Computed values

[rev-vdW-DF2] HCOO coadsorbed with acac on Rh(111) (acac preadsorbed at 1.3 nm⁻²), 1.57 nm² cell, acac: acetylacetonate: shortest O–Rh bond length between adsorbate and surface = 2.09 Å, maximum O-C bond length within the adsorbate = 1.27 Å, d(C–H) in the adsorbate = 1.11 Å